Q: What does r2SCAN meta-GGA give for a Zn atom (bonded to 4 O; to 5 O without the defect; 2.22 Å from the defect) at interstitial H (charge +1; as a hydroxyl; nearest metals Zn at 2.2 Å, Zn at 2.4 Å, Ga at 2.4 Å, In at 2.7 Å and Zn at 2.8 Å) in amorphous In-Ga-Zn oxide (In:Ga:Zn = 1:3:6) (remark: not checked against measurements; a learned potential made the glass; without the cell's charged background, about 0.2 eV higher per unit of positive charge; with the core hole its sign may differ)?
A: The initial-state contribution to the Zn 1s binding energy shift from the average over Zn atoms in the defect-free film is 0.01 eV and the initial-state Zn 1s core-level binding energy shift relative to the same atom in the defect-free structure is 0.17 eV.

Task: estimate the r2SCAN meta-GGA result for a Zn atom (neighbours O at 1.83, 1.95 and 1.95 Å; nearest metal Zn at 2.76 Å; 3.89 Å from the defect) at an O vacancy (charge +2; the missing O was bonded to 2 Ga and 1 Zn; nearest metals Zn at 2.3 Å, Ga at 2.9 Å, Ga at 2.9 Å, Zn at 3.0 Å and Zn at 3.2 Å) in gallium zinc oxide (amorphous, 1 Ga per 5 Zn) (remark: not checked against measurements; a learned potential made the glass; includes a lasting rearrangement of the glass; without the cell's charged background, about 0.2 eV higher per unit of positive charge; with the core hole its sign may differ).
Answer: initial-state contribution to the Zn 1s binding energy shift from the average over Zn atoms in the defect-free film 0.87 eV and initial-state Zn 1s core-level binding energy shift relative to the same atom in the defect-free structure 1.02 eV

Task: estimate the r2SCAN meta-GGA result for a Zn atom (bonded to 4 O; 3.83 Å from the defect) at interstitial H (charge -1; as H on metal; nearest metals Zn at 1.6 Å, Zn at 1.7 Å, Zn at 2.9 Å, Zn at 3.2 Å and Zn at 3.2 Å) in indium zinc oxide (amorphous, 1 In per 5 Zn) (remark: not checked against measurements; a learned potential made the glass; usually not the lowest form at this charge; includes a lasting rearrangement of the glass; without the cell's charged background, about 0.2 eV higher per unit of positive charge; with the core hole its sign may differ).
Answer: initial-state contribution to the Zn 1s binding energy shift from the average over Zn atoms in the defect-free film -0.36 eV and initial-state Zn 1s core-level binding energy shift relative to the same atom in the defect-free structure -0.03 eV

Q: What does r2SCAN meta-GGA give for a Zn atom (bonded to 4 O; to 3 O without the defect; 2.68 Å from the defect) at interstitial H (charge -1; as a hydroxyl; nearest metals Ga at 2.4 Å, Zn at 2.5 Å, Zn at 2.5 Å, Zn at 2.7 Å and Zn at 2.7 Å) in gallium zinc oxide (amorphous, 1 Ga per 2 Zn) (remark: not checked against measurements; a learned potential made the glass; metals trap two of the electrons, and in HSE06 such forms are almost never as stable as charge +1; includes a lasting rearrangement of the glass; without the cell's charged background, about 0.2 eV higher per unit of positive charge; with the core hole its sign may differ)?
A: The initial-state contribution to the Zn 1s binding energy shift from the average over Zn atoms in the defect-free film is 0.48 eV and the initial-state Zn 1s core-level binding energy shift relative to the same atom in the defect-free structure is 0.01 eV.

Task: estimate the r2SCAN meta-GGA result for a Zn atom (bonded to 5 O; 2.54 Å from the defect) at interstitial H (charge +1; as a hydroxyl; nearest metals Zn at 2.5 Å, Zn at 2.5 Å, Zn at 2.5 Å, In at 2.7 Å and In at 2.8 Å) in indium zinc oxide (amorphous, 1 In per 1 Zn) (remark: not checked against measurements; a learned potential made the glass; includes a lasting rearrangement of the glass; without the cell's charged background, about 0.2 eV higher per unit of positive charge; with the core hole its sign may differ).
Answer: initial-state contribution to the Zn 1s binding energy shift from the average over Zn atoms in the defect-free film -0.05 eV and initial-state Zn 1s core-level binding energy shift relative to the same atom in the defect-free structure 0.15 eV

Q: What does r2SCAN meta-GGA give for a Zn atom (bonded to 4 O; 3.47 Å from the defect) at an O vacancy holding one H (charge +1; as H on metal; the missing O was bonded to 4 Zn; nearest metals Zn at 1.9 Å, Zn at 1.9 Å, Zn at 2.0 Å, Zn at 2.5 Å and Zn at 3.5 Å) in indium zinc oxide (amorphous, 1 In per 2 Zn) (remark: not checked against measurements; a learned potential made the glass; without the cell's charged background, about 0.2 eV higher per unit of positive charge; with the core hole its sign may differ)?
A: The initial-state contribution to the Zn 1s binding energy shift from the average over Zn atoms in the defect-free film is 0.25 eV and the initial-state Zn 1s core-level binding energy shift relative to the same atom in the defect-free structure is 0.00 eV.

Q: What does r2SCAN meta-GGA give for a Zn atom (neighbours O at 1.93, 2.03, 2.09 and 2.09 Å; H at 1.74 Å; nearest metal Zn at 3.04 Å; 1.74 Å from the defect) at interstitial H (charge -1; as H on metal; nearest metals Zn at 1.7 Å, In at 1.8 Å, Zn at 2.7 Å, Zn at 2.8 Å and Zn at 3.0 Å) in amorphous phase of In-Ga-Zn-O with 2:1:3 cation stoichiometry (remark: not checked against measurements; a learned potential made the glass; usually not the lowest form at this charge; includes a lasting rearrangement of the glass; without the cell's charged background, about 0.2 eV higher per unit of positive charge; with the core hole its sign may differ)?
A: The initial-state contribution to the Zn 1s binding energy shift from the average over Zn atoms in the defect-free film is -0.23 eV and the initial-state Zn 1s core-level binding energy shift relative to the same atom in the defect-free structure is 0.06 eV.

Q: What does r2SCAN meta-GGA give for a Zn atom (bonded to 4 O; 3.35 Å from the defect) at an O vacancy holding two H (charge 0; as two H on metals; the missing O was bonded to 4 Zn; nearest metals Zn at 1.7 Å, Zn at 2.0 Å, Zn at 2.5 Å, Zn at 3.1 Å and Zn at 3.4 Å) in indium zinc oxide (amorphous, 1 In per 3 Zn) (remark: not checked against measurements; a learned potential made the glass; includes a lasting rearrangement of the glass; with the core hole its sign may differ)?
A: The initial-state contribution to the Zn 1s binding energy shift from the average over Zn atoms in the defect-free film is -0.03 eV and the initial-state Zn 1s core-level binding energy shift relative to the same atom in the defect-free structure is -0.09 eV.